Computed values

Rb$_{2}$Na$_{2}$ThO$_{4}$ in C2/m by r2SCAN → conduction-band effective mass 0.56 mₑ
Zr$_{4}$PtCu in Cmmm by PBEsol (remark: without LO-TO splitting) → highest-frequency Γ mode without LO–TO splitting 219 cm^-1